Simulation summary

## Zn4TeSSe2 (No. 8)
r2SCAN results
density: 5.161 g/cm³
mean distance to the nearest neighbour: 2.415 Å
lattice constant a: 13.24 Å
lattice constant b: 8.066 Å
lattice constant c: 9.613 Å
β of the conventional cell: 133.5 °

## Co3Zn2Sn (No. 164)
optPBE-vdW results
energy of formation: 0.00 eV/atom

## SrTiV2O8 (No. 164)
PET-MAD-S 1.6+D3(BJ) (machine-learned potential) results
remark: without LO-TO splitting
top optical phonon: 965 cm-1

## Sb4As2SeS2 (No. 1), P1-ordered
MS-B86bl results
remark: doubtful: it includes the strain energy of another functional's geometry
energy relative to the C2/m order: -1.039 meV/atom